DFT (r2SCAN) run on low-density a-InGaZnO4 model with ρ = 4.75 g·cm⁻³, O atom (bonded to 3 In and 1 Ga; 3.05 Å from the defect) at interstitial H (charge -1; as a hydroxyl; nearest metals Ga at 2.4 Å, Zn at 2.5 Å, In at 2.5 Å, Zn at 3.0 Å and In at 3.0 Å) (remark: not checked against measurements; a learned potential made the glass; it may ionize in a larger cell; metals trap two of the electrons, and in HSE06 such forms are almost never as stable as charge +1; without the cell's charged background, about 0.2 eV higher per unit of positive charge; with the core hole its sign may differ) finished: O 1s binding energy shift in the initial-state approximation, relative to the O mean in the pristine film = 0.48 eV, initial-state O 1s core-level shift (CLS) from the same atom's binding energy in the pristine structure = 0.15 eV
rev-vdW-DF2//r²SCAN+rVV10 run on amorphous SiO2 with 4.1 OH/nm², reaction O-[C3H9Si]* + Ru(EtCp)2 → O-Ru(EtCp)* + [C3H9Si]EtCp (Ru(EtCp)2 = bis(ethylcyclopentadienyl)ruthenium) at a full inhibitor layer of (diethylamino)trimethylsilane (bound by SiMe3(NEt2) + H* → SiC3H9* + C4H11N; 2.8 per nm²), less one molecule per cell,, 1.45 nm² cell (remark: not checked against measurements; one patch of a glass that a learned potential made; the slab has a lower form) finished: ΔE, separated reactants → adsorbed products = 2.79 eV, ΔEr for non-interacting reactants going to non-interacting products = 3.50 eV
r²SCAN with HSE06 band edges run on α-gallia, C incorporated on the O sublattice (remark: such peaks were too low in GaN) finished: vertical emission energy for radiative hole capture by the +2 state = 1.34 eV
detailed balance with unit sticking on RPBE//rev-vdW-DF2 run on MoOI2 adsorbed on Mo(321) (remark: the same calculation in rev-vdW-DF2 missed its lab check on binding energies; a bond is so stretched that an adsorbate may be little more than its pieces; some starts fell apart, so it may be short-lived) finished: desorption rate constant at 200 °C, log10(k/s⁻¹) = -38.7, desorption rate constant at 300 °C, log10(k/s⁻¹) = -28.7, desorption rate constant at 400 °C, log10(k/s⁻¹) = -21.7